First-principles data

| Formula | Symmetry | Case | Functional | Remark | Result | expt. |
|---|---|---|---|---|---|---|
| germanium monosulfide(11-20) | R3m | 9.4 Å film | DFT-PBEsol | - | mean nearest-neighbour distance 2.380 angstrom; geometric slab thickness excluding atomic radii 7.349 angstrom; smallest interatomic separation 2.277 angstrom | - |
| Sc3InN4(110) | P4/mmm | 9.0 Å film | DFT-PBEsol | - | ionization energy 3.97 eV | - |
| SrB6 | Pm-3m | (110) surface, 11.9 Å film | HSE03 | - | electron work function 4.93 eV | SrB6 (Pm-3m): work function = 2.67 eV (thermionic emitter) |
| SnSi3C4 | R3m | N substituting for C (N_{C}) (site 1 of 2), under -0.5% of biaxial strain in the (111) plane (on the ordered crystal's own axes), 1 in 16 | DFT-PBE | - | calculated max. energy gap near EF 1.477 eV; calculated HOMO-LUMO gap 0.000 eV | - |
| Ga3AlAs4(010) | Cm | 4.1 Å film | PBE+D3(BJ) | doubtful: it includes the strain energy of another functional's geometry | surface energy γ 0.72 J m-2 | - |
| ScRu2 | P63/mmc | - | DFT-r2SCAN | - | length of lattice vector a 5.100 angstrom; length of lattice vector c 8.631 angstrom | a = 5.195, c = 8.525 Å (MgZn2 type (C14)) |
| ZrTa(010) | Cmmm | 9.5 Å film | r2SCAN+D3(BJ)-ATM+SOC | - | calculated VBM–CBM gap 0.00 eV | - |
| CdSn5O6 | Pm | two-dimensional structure, 1 layer | PBE+D3(BJ) | doubtful | ionization energy 4.77 eV | - |
| Ni2MnGa | - | thin film exposing the (100) face, about 8 Å thick ({110} on the underlying tetragonal axes), with Sc for the outermost Mn | DFT-r2SCAN | - | magnetization M 0.57 Bohr magnetons per atom | - |
| Ta4N4SeS3 | I4mm | - | DFT-PBEsol | - | ρ 10.29 g/cm3; mean nearest-neighbour distance 2.278 angstrom; length of lattice vector a 5.025 angstrom; length of lattice vector c 12.21 angstrom; mean interatomic distance between sulfur and its 13 nearest neighbouring atoms 2.855 angstrom; mean interatomic distance between selenium and its 13 nearest neighbouring atoms 2.861 angstrom | - |
| GeSiO4 | I-4 | - | HSE06@PBE | - | calculated max. energy gap near EF 6.707 eV; calculated HOMO-LUMO gap 6.707 eV | - |
| CoNiSi2(010) | Pmc21 | 23.0 Å film | DFT-PBEsol | - | mean nearest-neighbour distance 2.244 angstrom; geometric slab thickness excluding atomic radii 21.98 angstrom; smallest interatomic separation 2.190 angstrom | - |
| tetragonal molybdenum monoboride(110) | - | 5.5 Å film | DFT (LDA) | - | D(E) averaged from about 0.4 eV below to about 0.4 eV above EF 0.546 states/eV per atom | - |
| SnSi2C3 | Imm2 | P substituting for C (P_{C}) (4-fold site), 1 in 15 | SevenNet-l3i5+D3(BJ) (machine-learned potential) | - | substitution energy E_sub 0.46 eV | - |
| fcc scandium | - | Hf on a lattice site (Hf_{Sc}), 1 in 27 | vdW-DF | - | D(E) averaged from about 0.4 eV below to about 0.4 eV above EF 1.847 states/eV per atom | - |
| niobium monoxide(110) | Pm-3m | 16.8 Å film | DFT-PBE | doubtful: it includes the strain energy of another functional's geometry | surface energy γ 2.00 J m-2 | - |